We ran r2SCAN+rVV10 on the band of the twist of CH2 bonded to C and Si (mixed with the rock of CH3 bonded to C; the lower in wavenumber of 2 such; one mode per cell) at the reacting site after the step O-H* + Si(nPr)(OMe)3 → O-Si(nPr)(OMe)2* + MeOH on α-cristobalite SiO2(101) with a single-silanol density of 4.9 nm⁻² (cell area 1.6 nm²) (remark: the product may have lower forms) and found that its proportion of the band due to the named motion is 35 %.
We ran r2SCAN + Boltzmann transport on Ni2LuGe2 (I4/mmm) (remark: this method missed its lab check) and found that its phonon-limited electrical resistivity along a at 673 K is 67.5 μΩ·cm, its electron-phonon resistivity at 673 K along [001] is 34.5 μΩ·cm and its phonon-limited electrical resistivity at 673 K, averaged over directions is 51.2 μΩ·cm.
We ran r2SCAN on r2SCAN+rVV10 geometries on a substrate-free HfO2 film with a thickness of 6 cation layers, cut parallel to the (010) plane of the polar Pca21 crystal (polar axis along c, 3 H2O adsorbed on each surface per 26 Å² cell) (remark: not checked against measurements; some molecules are loosely bound and turn easily; sensitive to the arrangement of H) and found that its magnitude of the vacuum-level offset between the two faces is 0.04 eV.
When adsorbed SiF4 on hydroxylated bixbyite-type Y2O3(111), 3.1 bridging OH/nm² (coverage 0.52 × 10¹⁴ cm⁻², molecular state) is calculated with r2SCAN+rVV10, the Bader charge on the adsorbate (net, positive for electron loss) is -0.12 e and the adsorption-induced vacuum level shift is 0.65 eV.
When gaseous ZnCl(NEt2) (name: chloro(diethylamido)zinc) is calculated with binary-encounter-Bethe (BEB) theory on Hartree-Fock orbitals with an ωB97M-V threshold (remark: not checked against measurements), the maximum total electron-impact ionization cross section is 18.3 Å² and the incident electron energy at maximum ionization cross section is 78 eV.
When the reaction Si-O + CH3OH → Si-OCH3 + H-O of one molecule with one Si-O bond in Si27C18O45H54 supercell representing low-k OSG (SiCOH) with 2 terminal methyls per 3 Si (lowest among the bonds of this kind examined) is calculated with r2SCAN on r2SCAN+rVV10 geometries (remark: the same calculation in r2SCAN+rVV10 missed its lab check on reaction energies; the glass is a bond-switching model), the reaction energy ΔE referenced to the isolated molecule and the bare glass, negative if favorable is -0.27 eV.
When a metal with a share of the trapped electrons at an O vacancy (charge 0) in non-crystalline In–Ga–Zn oxide with [In]:[Ga]:[Zn] = 1:2:1 is calculated with r2SCAN ΔSCF (remark: not checked against measurements; a learned potential made the glass; some sites include a lasting rearrangement of the glass), the ΔBE(In 3d) relative to the In mean in the defect-free film (max of 11 In sites) is 0.14 eV, the 1σ scatter in ΔE_B(In 3d) over 11 sites where the atom is In is 0.33 eV, the In 3d core-level shift (CLS) averaged over the 7 sites with 4 O as bonded neighbours and referenced to the mean In binding energy in the defect-free film is -0.37 eV and the In 3d core-level shift (CLS) averaged over the 3 sites with 5 O as bonded neighbours and referenced to the mean In binding energy in the defect-free film is -0.46 eV.
We ran DD-RSH-CAM on In-site Fe (Fe(In)) in ordered In0.125Al0.875N (Cm) (atomically ordered alloy) (remark: this method missed its lab check on levels) and found that its zero-phonon line (ZPL) for hole capture at q = -1 is 4.13 eV, its structural relaxation energy after a defect of charge -1 captures a hole is 0.79 eV, its mean energy of the phonons coupled to hole capture by a centre of charge -1 is 88 meV, its Huang–Rhys factor (lower bound) for hole capture in the -1 charge state is 9.0, its classical energy barrier for hole capture by multiphonon emission at charge -1 is 3.55 eV and its luminescence band maximum for radiative capture of a hole by the defect with charge -1 is 3.34 eV.
We ran HSE06 ΔSCF on r2SCAN+rVV10 geometries on a C atom (in C2F3O2; bonded to 3 F and C) of reacted CF3COOH (split into C2F3O2 (on Al) and H (on O)) on Al2O3(0001) (α phase, clean surface) (adsorbed at an areal density of 0.73/nm²) (remark: not checked against measurements; other products may be lower; less sure, as electrons probably drifted into a level that the hole pulls down) and found that its C 1s XPS chemical shift referenced to the C atom bonded to C and 3 F in the free CF3COOH molecule is -1.01 eV.
When P on O's site in wurtzite ZnO (P63mc) is calculated with r2SCAN with HSE06 band edges (remark: this method missed its lab check on levels), the zero-phonon line (ZPL) for hole capture at q = -1 is 1.85 eV, the structural relaxation energy after a defect of charge -1 captures a hole is 0.49 eV, the mean energy of the phonons coupled to hole capture by a centre of charge -1 is 50 meV, the Huang–Rhys factor (lower bound) for hole capture in the -1 charge state is 9.9, the classical energy barrier for hole capture by multiphonon emission at charge -1 is 0.94 eV and the emission linewidth at 300 K for hole capture by the -1 charge state is 0.43 eV.
We ran PBEsol on r2SCAN+rVV10 geometries on Ruddlesden-Popper Sr2TiO4 with 4 Ca for Sr in 4 formula units (lowest arrangement found, stress-free, space group P-421m, the ideal Ruddlesden-Popper cell's axes a ≤ b) (remark: this method missed its lab check) and found that its a-axis high-frequency permittivity ε_∞ is 5.14, its ε_∞ along b is 5.14 and its ε_∞ along c is 4.84.
When the aqueous cleavage of the Y-O bond of YCl2(H2O)-OY(OH)2(H2O) (a cluster model of Y2O3) by HF with H3O⁺ (3 further explicit waters, etchant at 1 mol/L, its parts already together, a path on which the metal first binds the new group) is calculated with ωB97M-V/C-PCM//B3LYP-D4 (remark: this method missed its lab check; includes the metal's uptake of water; the metal may hold too few waters; forms with a further bridge, which can be much lower, were left out), the Gibbs free energy of the reactant complex relative to the separated reactants at 25 °C is -229.5 kJ/mol, the Gibbs free energy change at 25 °C from the separated reactants to transition state 1 (Y-F bond-forming step) is -226.8 kJ/mol, the Gibbs free energy change from the separated reactants to the bond-intact intermediate bearing a new non-water ligand on the metal center at 25 °C is -284.8 kJ/mol, the Gibbs free energy of TS2 (Y–O bond cleavage) relative to the separated reactants at 25 °C is -212.6 kJ/mol and the Gibbs energy ΔG of the post-reactive complex relative to the reactants at infinite separation (25 °C) is -216.0 kJ/mol.